monoclinic TiGeSi2O8 [Pm] was studied in hybrid DFT (HSE06), where its conduction-band effective mass equals 1.07 mₑ.
cubic SnMg2Se4 [Fd-3m] (under biaxial strain of +1.6% in the (001) plane) was studied in DFT (r2SCAN), where its total energy per atom referenced to zero strain equals 2.542 meV/atom and its mean biaxial stress (tension positive) equals 1.036 GPa.
Within OFR2, monoclinic NiCoZr2Si2 [C2/m] (+1.5% uniaxial deformation along [100]) is found to have a density of electronic states g(E) within roughly 0.2 eV on either side of the Fermi level of 0.609 states/eV per atom.
Within rigid-ion Morse (force field), LiNbO3-type MgTiO3 [R3c] (-1% biaxial strain in the (0001) plane) is found to have a total energy per atom referenced to zero strain of 2.549 meV/atom and a mean biaxial stress (tension positive) of -3.991 GPa.
TaRhCoZn [F-43m] (+2.4% biaxial strain in the (110) plane) was studied in DFT-PBEsol, where its cell volume per atom equals 13.8 Å3/atom.
tetragonal SbO2 [I41/amd] was studied in mTASK, where its density of electronic states g(E) within roughly 0.2 eV on either side of the Fermi level equals 0.214 states/eV per atom.
Within hybrid DFT (HSE06), rhombohedral Ga3In2As2Sb3 [R3m] (in the In2Ga3P2Sb3 lattice) is found to have a calculated bandgap of 0.00 eV.
Within DFT (r2SCAN), tetragonal VPb2O4 [I4/mmm] is found to have an E_form of -1.78 eV atom⁻¹.
Within HSE06+D3(BJ), hexagonal W3NbSe6Te2 [P-6m2] is found to have a calculated bandgap of 0.00 eV.
Within PET-MAD-S 1.6 (machine-learned potential), orthorhombic TaAsTe [Immm] is found to have a cell volume per atom of 21.0 Å3/atom.
rhombohedral Hf2BiKO6 [R3] was studied in DFT-PBEsol, where its strong-absorption onset (α = 10 μm⁻¹) equals 3.837 eV, its power reflection coefficient at 589 nm equals 16.41 %, its real refractive index (589 nm) equals 2.362, its Im(ñ) at 589 nm equals 0.000, its real refractive index (193 nm) equals 1.996 and its Im(ñ) at 193 nm equals 1.798.
Within DFT-PBEsol, tetragonal TlNa2PO4 [I-42m] is found to have a cell volume per atom of 14.4 Å3/atom.